{"formula": "C8H6Te2", "sg": "P21/c", "xc": "HSE06+D3(BJ)", "calculated minimum direct band gap [eV]": 2.632, "harmonic average of the effective mass of holes over crystal directions [mₑ]": 1.005, "shear modulus (VRH average) [GPa]": 5.84, "polycrystalline Young's modulus (Hill) [GPa]": 14.96, "Poisson's ratio ν_H in the Hill approximation": 0.280}
{"formula": "Tl2IrSbO8", "sg": "Cmmm", "xc": "LAK", "net magnetization [μ_B/atom]": 0.17}
{"formula": "Sn2TiO6", "sg": "P-31m", "xc": "r²SCAN-L", "calculated band gap E_g [eV]": 2.37}
{"formula": "Ag3Au2", "sg": "R-3m", "xc": "vdW-DF-cx", "calculated band gap E_g [eV]": 0.00}
{"formula": "AgCuP2N4", "sg": "I-4", "xc": "HSE06", "calculated minimum direct band gap [eV]": 4.026}
{"formula": "MnPt5Sb", "sg": "P4/mmm", "xc": "LDA", "V/N [Å3/atom]": 16.1}
{"formula": "SnBa3Br2", "sg": "Immm", "xc": "PET-OMat-S (machine-learned potential)", "bulk modulus B [GPa]": 17}
{"formula": "krypton", "sg": "Im-3m", "xc": "SCAN", "remark": "doubtful", "harmonic average of the effective mass of holes over crystal directions [mₑ]": 2.979}
{"formula": "tin selenide", "sg": "P21/m", "case": "-3% uniaxial strain along [100]", "xc": "rVV10", "average electron effective mass [mₑ]": 0.21}
{"formula": "ferroelectric lithium niobate", "sg": "R3c", "case": "+6.75% shear strain between [0001] and [11-20]", "xc": "DD-r²SCANH", "calculated minimum direct band gap [eV]": 5.620, "measured": "unstrained LiNbO3 (R3c): smallest direct gap = 4.0 eV (single crystal, 298 K, direct transition)"}
{"formula": "Ag2GeS2Te", "sg": "Cmc21", "xc": "LDA", "remark": "doubtful: it includes the strain energy of another functional's geometry", "formation energy per atom [eV atom⁻¹]": -0.14}
{"formula": "Ca4Sb2S", "sg": "I-42d", "case": "-0.5% biaxial strain in the (001) plane", "xc": "SevenNet-0 (machine-learned potential)", "V/N [Å3/atom]": 28.7}
{"formula": "SiZr3SnO10", "sg": "R3m", "xc": "r²SCAN", "remark": "doubtful", "harmonic average of the effective mass of holes over crystal directions [mₑ]": 9.331}
{"formula": "Mo11Co", "sg": "Immm", "xc": "PBEsol", "net magnetization [μ_B/atom]": 0.15}
{"formula": "ZnCdSr2O2S2", "sg": "P3m1", "xc": "r²SCAN+rVV10", "V/N [Å3/atom]": 20.1}
{"formula": "PbTiAs2O8", "sg": "C2/m", "case": "+3% biaxial strain in the (010) plane", "xc": "LC-ωPBE", "calculated minimum direct band gap [eV]": 9.800}
{"formula": "B5NPAs3", "sg": "Imm2", "xc": "MACE-MPA-0 (machine-learned potential)", "formation energy per atom [eV atom⁻¹]": 0.00}
{"formula": "BaRuNi3O8", "sg": "R-3m", "xc": "PBEsol+DMFT", "long-time d-shell moment in the paramagnet (maximum over sites) [μB]": 2.019, "highest instantaneous on-site magnetic moment of the d electrons [μB]": 2.476}
{"formula": "Mo2LaSiGeC", "sg": "P4mm", "xc": "r²SCAN", "DOS within ~0.2 eV of E_F [states/eV per atom]": 0.429, "shear modulus (VRH average) [GPa]": 105.9, "polycrystalline Young's modulus (Hill) [GPa]": 262.5, "single-crystal elastic constant C11 [GPa]": 374.4, "single-crystal elastic constant C12 [GPa]": 86.17, "single-crystal elastic constant C13 [GPa]": 82.84}
{"formula": "Rn", "sg": "P63/mmc", "xc": "vdW-DF3-opt2", "bulk modulus B [GPa]": 4}
{"formula": "Ni3ZrSi2", "sg": "C2/m", "xc": "HSE06", "V/N [Å3/atom]": 12.9}
{"formula": "Bi2NiRuHf2", "sg": "I-42d", "xc": "SevenNet-0 (machine-learned potential)", "shear modulus (VRH average) [GPa]": 23.33, "polycrystalline Young's modulus (Hill) [GPa]": 65.91, "single-crystal elastic constant C11 [GPa]": 171.9, "single-crystal elastic constant C12 [GPa]": 104.7, "single-crystal elastic constant C13 [GPa]": 101.6, "single-crystal elastic constant C33 [GPa]": 168.0}
{"formula": "PbMg2SrTe4", "sg": "P2/m", "xc": "PBEsol", "remark": "doubtful", "harmonic average of the effective mass of holes over crystal directions [mₑ]": 0.337}
{"formula": "Co2PtW2Si4", "sg": "P3m1", "xc": "PBEsol", "softest optical mode frequency at q = 0 (negative if unstable) [cm^-1]": 57.39}